{"compound": "tetragonal CoMgSi", "space_group": "P4/nmm", "method": "r2SCAN", "B_0 [GPa]": 112}